DFT results

With r2SCAN+rVV10, we obtain for P4Rb7Zr (space group No. 31) a saturation magnetisation μ_0M_s of 0.028 T and an electron spin polarisation at εF of -100 %.
Calculations on BC2La2 (space group No. 12) with DFT-r2SCAN (remark: elastically unstable) yield a stiffness coefficient c44 of -2.1 GPa, a stiffness coefficient c55 of 19.3 GPa, a stiffness coefficient c66 of 54.2 GPa, a stiffness coefficient c15 of -15.7 GPa, a stiffness coefficient c25 of 0.2 GPa and a stiffness coefficient c35 of 30.4 GPa.
With DFT-r2SCAN, we obtain for La2Pt4AgGe3 (space group P-4m2) a Vzz at the La nucleus of -3.64 ×10²¹ V/m², an asymmetry parameter of the electric field gradient at La of 0.88, an unsigned quadrupole coupling constant (QCC) of La of 18.1 MHz, a highest ν_NQR(La) of 3.56 MHz, a Vzz at the Ag nucleus of 5.97 ×10²¹ V/m² and an asymmetry parameter of the electric field gradient at Ag of 0.00.
Calculations on CaCl6PbV (space group No. 163) with r2SCAN+U+rVV10 yield a density of states effective mass for electrons of 3.6 m_0, a 300 K effective density of conduction-band states NC of 1.7e+20 cm⁻³, an energy separation to the next conduction band of the same spin of 0.19 eV, a hole effective mass mh* of 32 m_0, a m*_DOS,h of 25 m_0 and an effective valence band density of states (300 K) of 3.1e+21 cm⁻³.